the reaction Ru(acac)2(CO)2* → Ru(CH3C(O)CHC(CH2)O)(acac)(CO)2* + H* on Ru(10-15) precovered with 10.6 B per nm², 1.69 nm² cell, acac: acetylacetonate | harmonic transition-state theory on rev-vdW-DF2 (remark: this method missed its lab check on clean surfaces' barriers; the surface itself rearranges; the search may have missed a lower arrangement of the layer; may be too fast, as any rise to the separated fragments isn't counted) | log10 of the rate constant of the forward reaction in s⁻¹ at 200 °C 9.5 | log10 of the rate constant of the forward reaction in s⁻¹ at 300 °C 10.0 | log10 of the rate constant of the forward reaction in s⁻¹ at 400 °C 10.5
reaction WH2Cp2* + O* → WH2(Cp)* + cyclo[CH(O)CHCHCHCH]* on W(110) | harmonic transition-state theory on r2SCAN+rVV10//rev-vdW-DF2 (remark: the same calculation in rev-vdW-DF2 missed its lab check on barriers; an adsorbate's ring lies on the surface, and has nearly left its metal; the saddle is only one stage's, and another may be higher; a lower path, on which other bonds change too, may exist; DFT didn't follow the whole path) | base-10 logarithm of the per-site forward rate constant in s⁻¹ at 200 °C and unit coverages -13.6 | base-10 logarithm of the per-site forward rate constant in s⁻¹ at 300 °C and unit coverages -9.1 | base-10 logarithm of the per-site forward rate constant in s⁻¹ at 400 °C and unit coverages -5.9
surface reaction Al(CH₃)ClI* → AlClI* + CH₃* on θ-phase CuAl₂(101) (Al/Cu termination) | harmonic transition-state theory on rev-vdW-DF2 (remark: this method missed its lab check on barriers) | log10 of the rate constant of the forward reaction in s⁻¹ at 200 °C 6.3 | log10 of the rate constant of the forward reaction in s⁻¹ at 300 °C 7.3 | log10 of the rate constant of the forward reaction in s⁻¹ at 400 °C 8.1 | lg(k_rev/s⁻¹) at 300 °C, site-normalised, unit coverages 8.8 | log10 of the probability of reaction per surface impingement from the gas at 300 °C 0.0
reaction Ir(cod)(Cp)* → Ir(cyclo[CH₂CH₂CHCHCH₂CHCHCH])(Cp)* + H* on Ir(100), cod: 1,5-cyclooctadiene | harmonic transition-state theory on r2SCAN+rVV10//rev-vdW-DF2 (remark: the same calculation in rev-vdW-DF2 missed its lab check on barriers) | log10 of the rate constant of the forward reaction in s⁻¹ at 200 °C 6.6 | log10 of the rate constant of the forward reaction in s⁻¹ at 300 °C 7.6 | log10 of the rate constant of the forward reaction in s⁻¹ at 400 °C 8.3 | log10 of the probability of reaction per surface impingement from the gas at 300 °C 0.0
reaction AlH3(N(CH3)3)* → AlH3* + N(CH3)3* on Al/Ni-terminated NiAl(110) precovered with 2.1 PF3 per nm², periodic surface cell of 0.94 square nanometres | harmonic transition-state theory on r2SCAN+rVV10//rev-vdW-DF2 (remark: the same calculation in rev-vdW-DF2 missed its lab check on clean surfaces' barriers; only an estimate, as no saddle converged; may be too fast, as any rise to the separated fragments isn't counted) | log10 of the rate constant of the forward reaction in s⁻¹ at 200 °C 4.8 | log10 of the rate constant of the forward reaction in s⁻¹ at 300 °C 6.4 | log10 of the rate constant of the forward reaction in s⁻¹ at 400 °C 7.6 | log10(sr) at 300 °C, with sr the reactive sticking coefficient without blocking by the layer 0.0
the reaction Al(CH3)(Cp)* → Al(CH3)* + (Cp)* on Al/Ru-terminated RuAl(110) | harmonic transition-state theory on optB88-vdW//rev-vdW-DF2 (remark: the same calculation in rev-vdW-DF2 missed its lab check on barriers; an adsorbate's ring lies on the surface, and has nearly left its metal) | log10 of the rate constant of the forward reaction in s⁻¹ at 200 °C 12.0 | log10 of the rate constant of the forward reaction in s⁻¹ at 300 °C 12.2 | log10 of the rate constant of the forward reaction in s⁻¹ at 400 °C 12.3
CpRh(COD)* + O* -> CpRh(cyclo[CH₂CH₂CHCHCH₂CHCHCH])* + OH* on rhodium(100), cod: 1,5-cyclooctadiene | harmonic transition-state theory on r2SCAN+rVV10//rev-vdW-DF2 (remark: the same calculation in rev-vdW-DF2 missed its lab check on barriers; a lower path, on which other bonds change too, may exist) | base-10 logarithm of the per-site forward rate constant in s⁻¹ at 200 °C and unit coverages -3.5 | base-10 logarithm of the per-site forward rate constant in s⁻¹ at 300 °C and unit coverages -0.7 | base-10 logarithm of the per-site forward rate constant in s⁻¹ at 400 °C and unit coverages 1.3
Hf(HF)NF₃* → HfNF₃* + HF* on Hf/N-terminated HfN(100) | harmonic transition-state theory on RPBE//rev-vdW-DF2 (remark: freeing the products takes more than this barrier; a reactant or product has no intact minimum) | log10 of the rate constant of the forward reaction in s⁻¹ at 200 °C 9.4 | log10 of the rate constant of the forward reaction in s⁻¹ at 300 °C 10.1 | log10 of the rate constant of the forward reaction in s⁻¹ at 400 °C 10.5